Computed values

CdHg5Te6 in P3m1, No. 156; HSE12s; theoretical band gap 0.17 eV
PbCd3SeTe3 in Pmm2, No. 25, ε_biax = -0.5% in the (001) plane; DFT-HSE06; theoretical band gap 1.70 eV
GeMoF6 in R-3; DFT-PBEsol; elastic constant C13 10.95 GPa; elastic constant C33 32.70 GPa; elastic constant C44 21.39 GPa; largest spin moment on one atom 1.245 μB; Poisson's ratio (Hill average) 0.080; longitudinal speed of sound in a polycrystal 2.588 km/s
Hg4Zn4SeSTe6 in P1, +2.4% biaxial strain in the (001) plane; PET-OMat-S (machine-learned potential); volume 31.9 Å³ per atom
Al6Se5S in P3m1, No. 156, under 2 GPa pressure; HSE06+D3; change in volume -6.834 %
Ti2V2C3 in R3m, No. 160, under 3 GPa pressure; MS0; volume 10.5 Å³ per atom
Sc6Ga2N in Fm-3m, No. 225; DFT-r2SCAN; density of states within about 0.2 eV of the Fermi level 0.916 states/eV per atom; shear modulus (Hill average) 55.79 GPa; Young's modulus (Hill average) 137.3 GPa; elastic constant C11 140.0 GPa; elastic constant C12 57.49 GPa; elastic constant C44 68.28 GPa
Na2TlInBr4 in Imma, No. 74; DFT-HSE06; lattice constant a 9.007 Å; lattice constant b 9.019 Å; lattice constant c 12.75 Å; density 4.393 g/cm³; mean distance to the nearest neighbour 3.121 Å
LaFe2Pb in P6_3/mmc, No. 194; DFT (LDA); formation energy 0.12 eV per atom
CrPt6In in P4/mmm; optB88-vdW (remark: doubtful: it includes the strain energy of another functional's geometry); formation energy -0.26 eV per atom
Sn2Pb2GeSTe4 in Imm2, No. 44, ε_biax = -1% in the (001) plane; DFT-PBEsol; volume 29.5 Å³ per atom
Y3ScO6 in R-3, No. 148, +4.5% uniaxial deformation along [0001]; vdW-DF; theoretical smallest direct gap 4.642 eV
Ti3Pt2Ni in P21/m; SevenNet-0 (machine-learned potential) (remark: without LO-TO splitting); highest zone-center phonon frequency 240 cm⁻¹
Ag4CdHgSn2S4Se4 in P1, No. 1; HSE12s; theoretical band gap 0.99 eV
PdIn in Pm-3m, No. 221, ε_biax = -1.5% in the (111) plane; DFT-PBEsol; density of states within about 0.2 eV of the Fermi level 0.334 states/eV per atom; mean Fermi velocity 10.34 10⁵ m/s; energy relative to the unstrained cell 5.675 meV/atom; mean in-plane stress, positive in tension -3.676 GPa
RhAl5 in P4/mmm, No. 123; DFT-r2SCAN; density 4.337 g/cm³; mean distance to the nearest neighbour 2.702 Å; lattice constant a 2.847 Å; lattice constant c 11.23 Å; mean distance from the Rh site to its 12 nearest neighbours 2.663 Å
NaLiAgF6 in P-31c, No. 163; DFT-PBEsol; volume 12.9 Å³ per atom
manganese disulphide in Fmm2, No. 42; DFT-PBEsol; net magnetic moment 0.34 μB per atom
Na2PbI4 in Imma, No. 74, ordered, space group Imma, 62% unlike pairs; PET-OMat-S (machine-learned potential); volume 39.8 Å³ per atom
half-Heusler TiPtSn; DFT-r2SCAN; theoretical smallest direct gap 1.668 eV
Hf4Fe3Pt in P4/mmm, No. 123; MACE-MPA-0 (machine-learned potential); lowest optical phonon at the zone centre (negative if imaginary) 39.45 cm⁻¹
Mn2Rh3Sb in P-3m1; TM; formation energy -0.40 eV per atom
WCo6Al5 in Cmmm, No. 65, FM; DFT-r2SCAN; net magnetic moment 0.29 μB per atom
Mg2CoZn3 in R-3m, No. 166; DFT-PBEsol; bulk modulus 96 GPa